Task: estimate the DFT-r2SCAN result for the cubic IrRuMnGe (110) surface (space group F-43m) (4.2-Å-thick slab) (remark: doubtful).
Answer: theoretical electronic band gap 0.00 eV

Task: estimate the HISS+SOC result for the orthorhombic Hg2CdSTe2 (100) surface (space group Imm2) (4.5-Å-thick slab).
Answer: theoretical electronic band gap 1.88 eV

Q: What does DFT-HSE06 give for a (110) film of TiRuIrAl (about 11 Å thick, with Tl for the outermost Al)?
A: The theoretical electronic band gap is 0.00 eV.

Task: estimate the DFT-PBEsol result for monoclinic Pb2Tl2Se3 (space group C2/m).
Answer: theoretical electronic band gap 0.16 eV

Q: What does DFT-HSE06 give for the orthorhombic SrBa2Ge6 (100) surface (space group Immm) (7.0-Å-thick slab)?
A: The theoretical electronic band gap is 0.00 eV.

Task: estimate the DFT-HSE06 result for monoclinic HgCd2SeTe2 (space group Cm).
Answer: theoretical electronic band gap 0.83 eV

Task: estimate the MS-PBEl result for rhombohedral LuYO3 (space group R3c).
Answer: theoretical electronic band gap 4.77 eV

Task: estimate the mBEEF result for rhombohedral ZnCo2Y (space group R3m).
Answer: theoretical electronic band gap 0.00 eV

Task: estimate the r2SCAN+SOC result for the (10-10) surface of Mg3Y3IrZn2 (space group P-62m) (18.5 Å film).
Answer: theoretical electronic band gap 0.00 eV

Task: estimate the DFT-HSE06 result for the tetragonal ZnTi5Sb2 (101) surface (space group I4/mcm) (4.6-Å-thick slab).
Answer: theoretical electronic band gap 0.00 eV

Task: estimate the DFT-HSE06 result for VIr2Zn (space group P4/mmm).
Answer: theoretical electronic band gap 0.00 eV

Task: estimate the DFT-HSE06 result for the tetragonal Ni4IrSc5 (110) surface (space group P4/mmm) (8.8-Å-thick slab).
Answer: theoretical electronic band gap 0.00 eV

Q: What does DFT-HSE06 give for monoclinic Ni5S5O3 (space group Cm)?
A: The theoretical electronic band gap is 0.00 eV.

Task: estimate the DFT-HSE06 result for the orthorhombic GaPt2Sc2 (100) surface (space group Immm) (6.3-Å-thick slab).
Answer: theoretical electronic band gap 0.00 eV

Task: estimate the DFT-HSE06 result for tetragonal CdMg2CaTe2Se2 (space group I4/mmm).
Answer: theoretical electronic band gap 1.21 eV

Task: estimate the r2SCAN+D3(BJ)-ATM result for the (110) surface of TiNbWAl (space group P4mm) (11.5 Å film).
Answer: theoretical electronic band gap 0.00 eV

Q: What does DFT-HSE06 give for orthorhombic GaCo5C2 (space group Immm) (remark: not the ground state)?
A: The theoretical electronic band gap is 0.00 eV.

Q: What does DFT-HSE06 give for cubic potassium germanium fluoride?
A: The theoretical electronic band gap is 8.73 eV.

Task: estimate the HSEsol result for the monoclinic CuAgCo (001) surface (space group C2/m) (13.5-Å-thick slab).
Answer: theoretical electronic band gap 0.00 eV

Q: What does LAK give for tetragonal SnLu2Te (space group I-42d)?
A: The theoretical electronic band gap is 0.62 eV.

Task: estimate the HISS result for tetragonal Pt6IrFe (space group I4/mmm).
Answer: theoretical electronic band gap 0.00 eV

Q: What does DFT-r2SCAN give for tetragonal copper aluminium ditelluride (CuAlTe2) (space group I-42d)?
A: The theoretical electronic band gap is 1.66 eV.
When it is measured, the band gap is 2.06 eV (chalcopyrite, 300 K).

Q: What does DFT-HSE06 give for the trigonal TlMgCsCl6 (11-20) surface (space group P312) (13.3-Å-thick slab)?
A: The theoretical electronic band gap is 3.17 eV.

Task: estimate the DFT-HSE06 result for the cubic RhLiNa2H6 (110) surface (space group Fm-3m) (7.6-Å-thick slab).
Answer: theoretical electronic band gap 3.85 eV